Calculated properties

a-SiO2 terminated by OH at an areal density of 4.1 nm⁻², band of the antisymmetric Hf-O stretch of OH bonded to Hf (mixed with the motion of the slab's own bonds; one mode per cell) at the reacting site before the step O-H* + O-Hf(OH)3* → (O)2Hf(OH)2* + H2O (earlier: HfCl4 binds at O-H and loses Cl as HCl, then H2O replaces the grafted group's Cl with OH, releasing HCl (three times)), in-plane cell area of 1.5 nm² by DFT-PBEsol (remark: one small patch, and a learned potential made the glass) => mean length of the stretching bonds 1.927 Å
H-terminated Si(111) (one H per surface Si atom), band of the N-C stretch of CH2 bonded to C and N (mixed with the N-C stretch of CH3 bonded to N; 3 modes per cell) at the reacting site after the step Si-H* + Hf(NEtMe)4 → Si-Hf(NEtMe)3* + HNEtMe, in-plane cell area of 1.2 nm² by DFT-PBEsol (remark: the product may have lower forms) => mean length of the stretching bonds 1.450 Å
amorphous Si3N4 with 4.3 NH2 and 4.3 NH per nm², band of the antisymmetric N-H stretch of weakly hydrogen-bonded NH2 bonded to Si (one mode per cell) at the reacting site after the step N-H* + Hf(NMe2)4 → N-Hf(NMe2)3* + HNMe2, 1.2 nm² cell by r2SCAN+rVV10 (remark: one small patch, and a learned potential made the glass; the product may have lower forms) => mean length of the stretching bonds 1.014 Å, Cartesian force constant between the bond's two atoms (along the bond) 40.8 eV/Å², hydrogen-bond length from H to N 2.35 Å
Ru(0001), with a quarter layer of O in hcp hollows (2×2), band of the Ru-O stretch of O bonded to three Ru and Ti (the higher in wavenumber of 2 such; one mode per cell) at the reacting site after the step Ti(NMe2)4 → Ti(NMe2)3* + NMe2*, 1.0 nm² cell by r2SCAN+rVV10 (remark: the product may have lower forms) => mean length of the stretching bonds 2.040 Å, Cartesian force constant between the bond's two atoms (along the bond) 8.8 eV/Å²
bare Ir(111), band of the antisymmetric Ir-N stretch of NH2 bonded to two Ir (2 modes per cell) at the reacting site after the step N2H4 → NH2* + NH2* (N2H4 dissociates at its N-N bond), 1.0 nm² cell by r2SCAN+rVV10 (remark: the product may have lower forms) => mean length of the stretching bonds 2.092 Å, Cartesian force constant between the bond's two atoms (along the bond) 8.3 eV/Å²
a-InGaZnO4 terminated by OH at an areal density of 6.9 nm⁻², band of the In-O stretch of OH bonded to Ga and In (mixed with the Ga-O stretch of OH bonded to Ga and In; one mode per cell) at the reacting site after the step O-H* + AlMe3 → O-AlMe2* + CH4, in-plane cell area of 1.2 nm² by r2SCAN+rVV10 (remark: one small patch, and a learned potential made the glass; the product may have lower forms) => mean length of the stretching bonds 2.101 Å, Cartesian force constant between the bond's two atoms (along the bond) 9.3 eV/Å²
hydroxylated m-HfO2(-111) surface (OH coverage: 2.3 nm⁻² terminal, 2.3 nm⁻² bridging), band of the S-C stretch of CH3 bonded to S (mixed with the skeletal bend at S bonded to C and three O; one mode per cell) at the reacting site after the step OH* + MeSO3H → O3SMe* + H2O, in-plane cell area of 1.3 nm² by rev-vdW-DF2 (remark: the product may have lower forms) => mean length of the stretching bonds 1.773 Å